Task: estimate the r2SCAN+rVV10 result for the reaction SiCl2(g) → SiCl2* (addition to dangling bonds; the Si atom bridges the two sites) at the two atoms of the upper terrace's last dimer (bare Si and bare Si) on clean Si(001)-2x1, rebonded SB-stepped (4.73 nm² supercell) (remark: the steps were kept buckled, though a level form with spins is lower in some methods).
Answer: ZPE(product) − ZPE(separated reactants) 0.07 eV

Q: What does r2SCAN with a full core hole give for an O atom (neighbours Zn at 1.84 Å (which has 3 O), In at 2.09 Å (6 O), In at 2.11 Å (6 O); 3.0 Å from the defect) at an O vacancy (charge 0; the missing O was bonded to 1 In, 1 Ga and 2 Zn; nearest metals Ga at 1.7 Å, In at 1.8 Å, Zn at 2.5 Å, Zn at 2.6 Å and Ga at 3.4 Å) in amorphous InGaZnO4 quenched at 270 K/ps (broadening of 1 eV, energy axis shifted so the ZnO peak matches experiment) (remark: not checked against measurements; a learned potential made the glass)?
A: The absolute height of the 1st of 3 peaks in the oxygen K-edge absorption spectrum is 1.14 Mb, the σ_abs at O K-edge peak 2 of 3 is 0.65 Mb and the absolute height of the 3rd of 3 oxygen K-edge absorption peaks is 0.63 Mb.

Q: What does harmonic transition-state theory on r2SCAN+rVV10//rev-vdW-DF2 give for the reaction MoH2(Cp)* → MoH(Cp)* + H* on Si-terminated tetragonal MoSi2(112) (remark: the same calculation in rev-vdW-DF2 missed its lab check on barriers)?
A: The log10 of the site-normalized backward rate constant in s⁻¹ at unit coverages, 300 °C is 3.2.

Q: What does r2SCAN ΔSCF on r2SCAN+rVV10 geometries give for a surface Rh atom (bonded to 9 Rh, and to C and Co of the adsorbate; 0.1 Å above the adsorbate-free surface's top heavy atom) beside the adsorbed product of the step CoCp(CO)2 → Co(C5H5)(CO)* + CO* on clean Rh(111) surface (adsorbed at a surface density of 1.01 × 10¹⁴ per cm²) (remark: its lab check passed, but had no case like this; the product may have lower forms)?
A: The rhodium 3d5/2 electron binding energy below the Fermi level after calibration against a single experimental peak is 307.05 eV, the Rh 3d5/2 core-level shift with respect to the substrate line is -0.17 eV, the initial-state contribution to the Rh 3d5/2 core-level shift relative to the substrate peak is -0.34 eV and the ΔBE_final(Rh 3d5/2) vs. substrate peak is 0.17 eV.